Simulation summary

Rb2PbTe2 in Ibam, +1.5% biaxial strain in the (001) plane
functional: DFT (PBEsol)
hole conductivity effective mass (directional harmonic mean): 1.692 m_0
strain energy: 1.652 meV per atom
direction-averaged in-plane stress σip (positive for tension): 0.388 GPa

C28H14O6 in P2_1/c
functional: r2SCAN+D3(BJ)
hole conductivity effective mass (directional harmonic mean): 2.820 m_0

Mg4SeTe4Zn in Cm, +2.25% biaxial (001) strain at constant perpendicular cell length
functional: r2SCAN meta-GGA
remark: doubtful
hole conductivity effective mass (directional harmonic mean): 0.454 m_0

AlGaIn2P4 in R3m, +1.6% biaxial (0001) strain at constant perpendicular cell length
functional: DFT (PBEsol)
hole conductivity effective mass (directional harmonic mean): 0.185 m_0
strain energy: 6.129 meV per atom
direction-averaged in-plane stress σip (positive for tension): 2.668 GPa

Pb3HgSnS5 in R3m
functional: r2SCAN meta-GGA
hole conductivity effective mass (directional harmonic mean): 0.367 m_0

Ag2AlF6Na in Fm-3m, P = 1.5 GPa
functional: DFT (PBEsol)
hole conductivity effective mass (directional harmonic mean): 3.301 m_0

C10H5Cl2NO2 in P-1, P = 3 GPa
functional: r2SCAN-L
remark: doubtful
hole conductivity effective mass (directional harmonic mean): 4.652 m_0

ZrGeO4 in I41/a, -0.5% biaxial strain in the (001) plane
functional: r2SCAN meta-GGA
remark: doubtful
hole conductivity effective mass (directional harmonic mean): 1.502 m_0

HgMgS5Zn3 in Imm2
functional: r2SCAN meta-GGA
hole conductivity effective mass (directional harmonic mean): 0.516 m_0

CdLi2S2Se2Si in Fmm2
functional: DFT-LDA
remark: doubtful
hole conductivity effective mass (directional harmonic mean): 0.950 m_0

Br2GeI2Rb2 in I4/mmm
functional: LAK
hole conductivity effective mass (directional harmonic mean): 0.209 m_0

O8Si2SnZr in I-4, +3% (001) biaxial strain
functional: MS-B86bl
remark: doubtful
hole conductivity effective mass (directional harmonic mean): 3.434 m_0

Ga2Sb2SeTe5 in P1
functional: mBJ
remark: doubtful
hole conductivity effective mass (directional harmonic mean): 0.551 m_0

Cd2HgS2Te in Imm2
functional: vdW-DF
remark: doubtful
hole conductivity effective mass (directional harmonic mean): 0.129 m_0

F3H6O3V in R3m, P = 3 GPa
functional: DFT (PBEsol)
remark: doubtful: the gap is so narrow that the bands may be inverted
hole conductivity effective mass (directional harmonic mean): 5.366 m_0

HgAt2 in I-42d
functional: mTASK
hole conductivity effective mass (directional harmonic mean): 0.684 m_0

C14H14Cl2ZnN2O in P-1
functional: PBEsol+D3(BJ)
remark: doubtful
hole conductivity effective mass (directional harmonic mean): 2.267 m_0

PbCd2SeTe2 in P3m1
functional: DFT (PBEsol)
hole conductivity effective mass (directional harmonic mean): 0.440 m_0

AlCrHfRu in F-43m
functional: r2SCAN meta-GGA
remark: doubtful: the gap is so narrow that the bands may be inverted
hole conductivity effective mass (directional harmonic mean): 0.134 m_0

As4Ga4InSb in Cm
functional: r2SCAN meta-GGA
hole conductivity effective mass (directional harmonic mean): 0.070 m_0

Rb2Se4Sn2Sr in C2/m
functional: r2SCAN meta-GGA
remark: doubtful
hole conductivity effective mass (directional harmonic mean): 0.634 m_0

CsKS in Pnma
functional: SCAN
remark: doubtful
hole conductivity effective mass (directional harmonic mean): 1.879 m_0

LiScSe2 in P3m1
functional: r2SCAN meta-GGA
hole conductivity effective mass (directional harmonic mean): 0.421 m_0
VRH shear modulus G: 14.06 GPa
Young's modulus (Voigt–Reuss–Hill average): 38.28 GPa
C11: 98.06 GPa
C12: 27.36 GPa

AlBr6Sb in C2/m
functional: AK13
remark: doubtful
hole conductivity effective mass (directional harmonic mean): 3.707 m_0

Sc6UO12 in R-3
functional: DFT (PBEsol)
hole conductivity effective mass (directional harmonic mean): 2.151 m_0
VRH shear modulus G: 68.70 GPa
Young's modulus (Voigt–Reuss–Hill average): 181.1 GPa
C11: 255.6 GPa
C12: 137.1 GPa

AuBr2ClCs2Rb2 in P2/m
functional: HSE06 hybrid DFT
remark: doubtful
hole conductivity effective mass (directional harmonic mean): 2.178 m_0

CdHg3Mg4S2Se6 in Cm, uniaxial strain ∥ [010]: -1%
functional: DFT (PBEsol)
remark: doubtful: the gap is so narrow that the bands may be inverted
hole conductivity effective mass (directional harmonic mean): 0.144 m_0

Cd5HgS3Se3 in P3m1
functional: rev-vdW-DF2
remark: doubtful: the gap is so narrow that the bands may be inverted
hole conductivity effective mass (directional harmonic mean): 0.104 m_0

PdS6Br2 in P-1, +1% uniaxial strain along [001], other dimensions held
functional: DFT-LDA
hole conductivity effective mass (directional harmonic mean): 1.315 m_0

BaBiNaO6Ti in F-43m
functional: HSE06 hybrid DFT
remark: doubtful
hole conductivity effective mass (directional harmonic mean): 1.267 m_0

CdMg4S3Te2 in Imm2
functional: DFT (PBEsol)
hole conductivity effective mass (directional harmonic mean): 0.579 m_0

CHN5O3 in Cc, uniaxial strain ∥ [001]: -1.6%
functional: rVV10
remark: doubtful
hole conductivity effective mass (directional harmonic mean): 4.231 m_0